compound; space group; method; result
RuMoTaTi; F-43m; DFT (r2SCAN); "mean Bader charge (Ti) 1.34 e; mean Bader charge (Ta) 0.81 e; mean Bader charge (Mo) -0.63 e; mean Bader charge (Ru) -1.52 e"
Ga4Ni3MnY2; P-4m2; DFT (r2SCAN); "mean Bader charge (Y) 1.73 e; mean Bader charge (Mn) 0.33 e; mean Bader charge (Ni) -0.80 e; mean Bader charge (Ga) -0.35 e"
calcium titanate; P4mm; DFT (r2SCAN); "mean Bader charge (Ca) 1.63 e; mean Bader charge (Ti) 2.32 e; mean Bader charge (O) -1.32 e"
C2H3ClCu2N4S; C2/c; r²SCAN+rVV10; "mean Bader charge (Cu) 0.71 e; mean Bader charge (C) 0.37 e; mean Bader charge (N) -0.48 e; mean Bader charge (H) 0.09 e; mean Bader charge (S) 0.16 e; mean Bader charge (Cl) -0.67 e"
BaInGe; P3m1; DFT (r2SCAN); "mean Bader charge (Ba) 1.23 e; mean Bader charge (In) -0.26 e; mean Bader charge (Ge) -0.97 e"
NiCu3Se4; P-43m; DFT (r2SCAN); "mean Bader charge (Cu) 0.49 e; mean Bader charge (Ni) 0.52 e; mean Bader charge (Se) -0.50 e"
Y5P4Se; C2/m; DFT (r2SCAN); "mean Bader charge (Y) 1.84 e; mean Bader charge (P) -1.93 e; mean Bader charge (Se) -1.47 e"
SrSiN2; C2/c; DFT (r2SCAN); "mean Bader charge (Sr) 1.50 e; mean Bader charge (Si) 3.12 e; mean Bader charge (N) -2.31 e"
NaAcO2; I41/amd; DFT (r2SCAN); "mean Bader charge (Na) 0.86 e; mean Bader charge (Ac) 2.18 e; mean Bader charge (O) -1.52 e"
CuCo3La4; Pmm2; DFT (r2SCAN); "mean Bader charge (La) 1.02 e; mean Bader charge (Co) -1.03 e; mean Bader charge (Cu) -0.98 e"
BiPd12Hf3; P4/mmm; DFT (r2SCAN); "mean Bader charge (Hf) 1.85 e; mean Bader charge (Pd) -0.51 e; mean Bader charge (Bi) 0.54 e"
ReMoTi; Cmcm; DFT (r2SCAN); "mean Bader charge (Ti) 1.35 e; mean Bader charge (Mo) -0.02 e; mean Bader charge (Re) -1.33 e"